First-principles data

According to r2SCAN, CoSc₆Sb₂ (#189) has a minimum scandium–cobalt bond distance d_min of 2.65 Å and a minimum scandium–antimony bond distance d_min of 3.00 Å. According to r2SCAN, IrRuNiTa (#47) has a minimum nickel–iridium bond distance d_min of 2.66 Å and a minimum tantalum–ruthenium bond distance d_min of 2.66 Å. According to r2SCAN, Ga₂IrLa₈ (#12) has a minimum lanthanum–iridium bond distance d_min of 3.02 Å and a minimum lanthanum–gallium bond distance d_min of 3.19 Å. At the r2SCAN level, Ga₆Ru₅Co (#71) shows a minimum ruthenium–gallium bond distance d_min of 2.53 Å and a minimum cobalt–gallium bond distance d_min of 2.58 Å. According to r2SCAN, CaZn6Al (P4/mmm) has a nearest-neighbour spacing d(Zn–Zn) of 2.46 Å, a minimum zinc–aluminum bond distance d_min of 2.56 Å and a minimum calcium–zinc bond distance d_min of 3.20 Å. At the r2SCAN level, BeZr₂P (#11) shows a minimum beryllium–phosphorus bond distance d_min of 2.21 Å and a minimum zirconium–beryllium bond distance d_min of 2.67 Å. According to r2SCAN+U, Ni₃AgBa₂F₁₂ (#12) has a minimum nickel–fluorine bond distance d_min of 1.91 Å, a minimum silver–fluorine bond distance d_min of 2.11 Å and a minimum barium–fluorine bond distance d_min of 2.37 Å. At the r2SCAN level, Ag7TaS6 (Pc) shows a minimum tantalum–sulfur bond distance d_min of 2.29 Å and a minimum silver–sulfur bond distance d_min of 2.44 Å. According to r2SCAN, Zn₅Pt₅La₂ (#47) has a minimum platinum–zinc bond distance d_min of 2.60 Å and a minimum lanthanum–platinum bond distance d_min of 3.03 Å. According to r2SCAN, KHS₂O₇ (potassium hydrogen disulfate) (#14) has a minimum hydrogen–oxygen bond distance d_min of 1.02 Å, a minimum sulfur–oxygen bond distance d_min of 1.43 Å and a minimum potassium–oxygen bond distance d_min of 2.70 Å. At the r2SCAN+rVV10 level, RbPSe₃ (#152) shows a minimum phosphorus–selenium bond distance d_min of 2.13 Å, a nearest-neighbour spacing d(Se–Se) of 2.32 Å and a minimum rubidium–selenium bond distance d_min of 3.45 Å. At the r2SCAN+U level, KV₂O₇Se (#62) shows a minimum vanadium–oxygen bond distance d_min of 1.61 Å, a minimum selenium–oxygen bond distance d_min of 1.69 Å and a minimum potassium–oxygen bond distance d_min of 2.72 Å. According to r2SCAN+rVV10, C₁₂H₁₄CuF₃O₂ (#2) has a minimum hydrogen–carbon bond distance d_min of 1.08 Å, a nearest-neighbour spacing d(C–C) of 1.26 Å, a minimum carbon–oxygen bond distance d_min of 1.26 Å, a minimum carbon–fluorine bond distance d_min of 1.34 Å and a minimum copper–carbon bond distance d_min of 1.91 Å. At the r2SCAN level, Ga₂Ir₂Co₂TiHf (#115) shows a minimum cobalt–gallium bond distance d_min of 2.60 Å, a minimum titanium–cobalt bond distance d_min of 2.60 Å, a minimum iridium–gallium bond distance d_min of 2.61 Å, a minimum titanium–iridium bond distance d_min of 2.61 Å and a minimum hafnium–iridium bond distance d_min of 2.68 Å. At the r2SCAN level, Sn₈Ag₂Ir (#2) shows a minimum iridium–tin bond distance d_min of 2.71 Å and a minimum silver–tin bond distance d_min of 2.79 Å. At the r2SCAN+U+rVV10 level, VHI₄ (#15) shows a minimum hydrogen–iodine bond distance d_min of 1.92 Å and a minimum vanadium–iodine bond distance d_min of 2.74 Å.